According to r2SCAN, the 197Au Mössbauer effect in barium nickel gold germanide (Ba2NiAu6Ge) [R-3m] has a quadrupole splitting (Au) of -3.12 mm/s, a field gradient Vzz (Au) of -29.3 ×10²¹ V/m² and a field gradient's asymmetry (Au) of 0.12. At the r2SCAN level, the 193Ir Mössbauer spectrum of ScCoIr2Ga4 [R-3m] shows a quadrupole splitting (Ir) of 0.19 mm/s, a field gradient Vzz (Ir) of 1.17 ×10²¹ V/m² and a field gradient's asymmetry (Ir) of 0.53. At the r2SCAN level, the 197Au Mössbauer effect in CrPt2Au intermetallic [P4/mmm] shows a quadrupole splitting (Au) of -0.78 mm/s, a field gradient Vzz (Au) of -7.34 ×10²¹ V/m² and a field gradient's asymmetry (Au) of 0.00. At the r2SCAN level, the 193Ir Mössbauer effect in ScIr4ZnGa2 intermetallic [P4/mmm] shows a quadrupole splitting (Ir) of -0.52 mm/s, a field gradient Vzz (Ir) of -3.33 ×10²¹ V/m² and a field gradient's asymmetry (Ir) of 0.24. According to r2SCAN, the 197Au Mössbauer effect in La2AuZn2 intermetallic [C2/m] has a quadrupole splitting (Au) of 3.55 mm/s, a field gradient Vzz (Au) of 32.6 ×10²¹ V/m² and a field gradient's asymmetry (Au) of 0.39. At the r2SCAN level, the 193Ir Mössbauer spectrum of Ir2ZnAl8 [C2/m] shows a quadrupole splitting (Ir) of 1.08 mm/s, a field gradient Vzz (Ir) of 6.88 ×10²¹ V/m² and a field gradient's asymmetry (Ir) of 0.37. At the r2SCAN level, the 193Ir Mössbauer spectrum of MgIrGa3 [P21/m] shows a quadrupole splitting (Ir) of 3.62 mm/s, a field gradient Vzz (Ir) of 22.5 ×10²¹ V/m² and a field gradient's asymmetry (Ir) of 0.50. According to r2SCAN, the 193Ir Mössbauer effect in ScMgIrPd intermetallic [P4mm] has a quadrupole splitting (Ir) of -0.51 mm/s, a field gradient Vzz (Ir) of -3.32 ×10²¹ V/m² and a field gradient's asymmetry (Ir) of 0.00. According to r2SCAN, the 193Ir Mössbauer spectrum of NiRhIr [Imm2] has a quadrupole splitting (Ir) of -1.05 mm/s, a field gradient Vzz (Ir) of -6.78 ×10²¹ V/m² and a field gradient's asymmetry (Ir) of 0.16. At the r2SCAN level, the 193Ir Mössbauer spectrum of La6RuIrAu2 [P21/c] shows a quadrupole splitting (Ir) of 1.66 mm/s, a field gradient Vzz (Ir) of 10.2 ×10²¹ V/m² and a field gradient's asymmetry (Ir) of 0.59. According to r2SCAN, the 119Sn Mössbauer spectrum of Ba8AlSn2 [C2/m] has a quadrupole splitting (Sn) of 0.40 mm/s, a field gradient Vzz (Sn) of -4.52 ×10²¹ V/m² and a field gradient's asymmetry (Sn) of 0.68. According to r2SCAN, the 193Ir Mössbauer effect in Ba8IrPt2In intermetallic [P2/m] has a quadrupole splitting (Ir) of -0.79 mm/s, a field gradient Vzz (Ir) of -4.56 ×10²¹ V/m² and a field gradient's asymmetry (Ir) of 0.87.